We ran RPBE-D3(0) on r²SCAN+rVV10 geometries on one O₂ molecule on free-standing monolayer h-BN with a ten-atom, two-ring pore whose 8 edge atoms are each terminated by one H (faces of the relaxed defect differ, and one is labelled the upper face) (remark: r2SCAN+rVV10 missed its lab check on the few such cases measured; the molecule can also react with the sheet; partly strain, at r2SCAN+rVV10's lattice constant) and found that its translocation barrier from the upper-side physisorption well is 0.050 eV.
When an O atom (bonded to 2 Ga and 2 Zn at 1.82 to 2.29 Å) in amorphous Ga-Zn oxide (Ga:Zn = 5:1) (defect-free, quenched sample 3) is calculated with r2SCAN meta-GGA (remark: such values missed their lab check; a learned potential made the glass; the sign means little, as η is near 1), the oxygen-17 quadrupolar coupling C_Q is -3.37 MHz and the EFG tensor asymmetry is 0.98.
We ran DD-PBE0 on HSE06 geometries on a complex of a magnesium atom occupying a silicon lattice site and a sulfur atom occupying an oxygen lattice site in alpha-quartz SiO₂ (P3₂21, #154) (charge -1, spin 1/2, about C1 symmetry, nucleus: O with 2 Si at 1.61 Å, 3.04 Å from the atom with the most spin) and found that its isotropic hyperfine parameter a for ¹⁷O is -4.90 MHz, its uniaxial hyperfine constant b of the oxygen-17 nucleus (A∥ = a + 2b) is -3.68 MHz, its ¹⁷O quadrupolar coupling constant CQ is -5.45 MHz and its N↑ − N↓ in the atom's Voronoi cell is 0.021 electrons.
We ran rev-vdW-DF2 on the reaction SiH4* + Cl* → SiH3* + HCl* on Ni-terminated δ-Ni2Si(100) (axes b < a < c) precovered with 5.7 Cl per nm² (simulation cell of 1.05 nm² in the surface plane) (remark: not checked against measurements; an adsorbed state may be short-lived) and found that its reaction energy for separately adsorbed reactants and products is 0.32 eV.
When an arsenic vacancy in zinc-blende AlAs (total spin moment of 0 μB in the +1 charge state and 1 μB in the 0 charge state) is calculated with HISS (remark: one charge is never the lowest (negative U)), the mass-weighted structural difference ΔQ = (Σ mi ΔR_i²)^½ between charge states +1 and 0 is 4.85 amu^½ Å and the max. atomic displacement, +1/0 is 0.30 Å.
We ran ωB97M-V//r²SCAN+rVV10 on the reaction O-H* + TiCl4 → O-TiCl3* + HCl (first ligand exchange) on GaAs(110), with one OH on each top Ga and one H on each top As (1.35 nm² cell) (remark: r2SCAN+rVV10 missed its lab check on barriers; a lower path may exist) and found that its activation barrier relative to the adsorbed state is 0.75 eV, its TS energy vs. separated reactants is -0.47 eV, its ΔE‡_rev (adsorbed products) is 0.61 eV and its overall activation energy, largest rise from any state to a later one, with desorption included is 0.75 eV.
We ran CCSD(T)//ωB97X-D3(BJ) on the metathesis reaction AlH(CH₃)Cl + SiH₄ → AlH₂Cl + SiH₃CH₃ in the gas phase (remark: not checked against measurements) and found that its enthalpy of activation at 298 K (singlet pathway, from separated reactants) is 103.3 kJ/mol.
We ran DD-r²SCAN on a complex of a lithium atom occupying a zinc lattice site and a sodium atom occupying a zinc lattice site in wurtzite ZnO (minimum-energy configuration at every charge state) (remark: the pair may not be bound; its two charges lie on unlike sites or axes; not checked against measurements) and found that its (-/2-) thermodynamic transition level above the valence band edge is 1.59 eV, its pressure coefficient of ε(-1/-2) − EV is -9 meV/GPa and its pressure derivative of the (-1/-2) level depth below the conduction-band minimum is 25 meV/GPa.
When an ordered monolayer of the carboxylic acid C12H24O3 (R-COOH → RCOO* + ½ H2, R = 11-hydroxyundecyl) on bare Al(111) (4.15 molecules per nm², 2 per cell) is calculated with rev-vdW-DF2 (remark: this kind of calculation missed its lab check), the d_SAM (top uncoated-surface atom to top adsorbate atom, excl. H) is 13.7 Å.
We ran r2SCAN meta-GGA on Se-doped β-Ga₂O₃ (C2/m, 4.17% of Ga sites substituted, 1.6×10²¹ cm⁻³) (periodic supercell, dopant charge state q = 0, site next to 4 O, undoped r2SCAN cell parameters, site point group m, SOC not included) (remark: not checked against measurements; another form is close in energy, and other methods may prefer it) and found that its calculated mean energy of the lowest majority-channel dopant-induced gap band relative to the valence-band maximum is 0.58 eV, its calculated lower band edge of the lowest impurity band in the majority-spin channel inside the gap, above the valence-band top is 0.25 eV, its calculated E_top − E_VBM of the lowest majority-spin in-gap impurity band is 0.68 eV, its occupancy f of the lowest majority-spin impurity band (IB) in the gap is 100 %, its Se weight of the lowest majority-spin impurity band in the band gap is 15 % and its share on Se's neighbours of the lowest majority-spin impurity band in the gap is 64 %.
When Si-N bond breaking in silicon nitride (modeled by the cluster Si(NH₂)F₂-NHSiH₃) by an aqueous F⁻/NH₄⁺ etchant (associative mechanism, 3 additional explicit waters, preformed etchant complex at 1 mol/L) is calculated with LC-ωPBE-D3(BJ)/SMD//B3LYP-D4 (remark: this method missed its lab check; the change with temperature is unreliable; probably overstates the barrier, as another protonated group would leave first; ωB97M-V's Si-N barriers are far below those from measured etch rates), the log₁₀(k_TST/s⁻¹) per bond (80 °C, [preassociated etchant] = 1 M) is 7.0.
When the gas-phase silylation Mo((CH3)3CN)2Cl2 + SiH4 → Mo((CH3)3CN)2(SiH3)Cl + HCl is calculated with PBE0-D3(BJ)//ωB97X-D3(BJ) (remark: not checked against measurements), the enthalpy of activation at 298 K (singlet pathway, from separated reactants) is 112.1 kJ/mol.